rev-vdW-DF2 gives CH3CH2CHC adsorbed on Rh(211) (remark: this method missed its lab check) a ΔE_f [CH4(g)/H2(g) reference] of 2.44 eV.

PBEsol ΔSCF on r2SCAN+rVV10 geometries predicts that a surface O atom (bonded to Ga, and to Zr of the adsorbate; 0.3 Å above the adsorbate-free surface's top heavy atom) beside reacted ZrCp(NMe2)3 (split into C9H17N2Zr (on O and Zn) and C2H6N (on Ga)) on clean amorphous InGaZnO4 (0.86 nm⁻² coverage) (remark: its lab check passed, but had no case like this; one small patch, and a learned potential made the glass; other products may be lower) has an O 1s core-electron binding energy (CEBE) from the adsorbate-free substrate's vacuum level on a scale anchored to one measured line of 536.47 eV and an O 1s binding energy shift relative to the substrate peak of 0.39 eV.

ωB97M(2)//PBE0-D3(BJ) predicts that the gas-phase reaction ZnH2 + H2O → ZnH(OH) + H2 (remark: not checked against measurements; the barrier from the reactants' complex may be much higher) has a one-step enthalpic barrier at 298 K, measured from the isolated reactants of 70.0 kJ mol⁻¹.

rev-vdW-DF2 gives the CH3Cl/Mo(111) adsorption system (remark: this method missed its lab check) an adsorption energy (negative values indicate binding) of -0.60 eV and a ΔE_f (vs. CH4(g), HCl(g), H2(g)) of 0.25 eV.

ωB97M-V without VV10//ωB97X-D3(BJ) predicts that gaseous PH2(SH) (name: (sulfanyl)phosphine) (remark: not checked against measurements) has a mean static electronic polarisability of 7.53 Å3.

GGA-PBEsol predicts that the band of the O-H stretch of OH bonded to three Mg (12 modes per cell) on hydroxylated MgO(111), with 13.1 bridging OH per nm² (0.9 nm² surface cell) (remark: not checked against measurements) has an IR intensity per cell with the field normal to the surface of 27 km/mol.

harmonic transition-state theory on RPBE//rev-vdW-DF2 predicts that the reaction NiCl* → Ni* + Cl* on Al/Ni-terminated NiAl(110) precovered with 7.5 Al(CH3) per nm² (supercell area of 0.94 nm²) (remark: the layer rearranges into a higher form than its reference, and a lower one may exist; an adsorbed state may be short-lived; the barrier may be too high, as the path starts above the reactants' lowest state; may be too fast, as any rise to the separated fragments isn't counted; a reactant or product has no intact minimum) has a log10(k_f/s⁻¹) at 200 °C of 6.9, a log10(k_f/s⁻¹) at 300 °C of 7.9 and a log10(k_f/s⁻¹) at 400 °C of 8.6.

CCSD(T)//ωB97X-D3(BJ) gives the gas-phase dissociative ionization e⁻ + MoO(OH)2 → Mo(OH)2⁺ + O + 2 e⁻ (remark: not checked against measurements; some of this molecule's thresholds have a large triples correction; a ground state's spin is unsure) a reaction threshold energy from thermochemistry at 0 K of 13.83 eV.